DFT results

C₂H₄ on fluorinated α-Al₂O₃(0001), bridging F density 15.3 × 10¹⁴ cm⁻², coverage 0.73 per nm², intact by rev-vdW-DF2//r2SCAN+rVV10 (remark: not checked against measurements) → ΔE_ads (negative means binding) -0.15 eV